According to GW (G₀W₀@HSE06), C3H5N9 (P-1) (+3% equibiaxial strain in (001)) has a calculated E_gap of 6.83 eV.
At the optB88-vdW+SOC level, Cu5Co (P2/m) shows a calculated E_gap of 0.00 eV.
According to r²SCAN+rVV10, Heusler-type Mn3Si has a calculated E_gap of 0.00 eV. As measured, it has a band gap of 0 eV (metallic, no gap).
According to hybrid DFT (HSE06), PtSn2NbTe7Se (Pm) ([001] axis strained by -2.25%, remaining dimensions unchanged) has a calculated E_gap of 0.00 eV.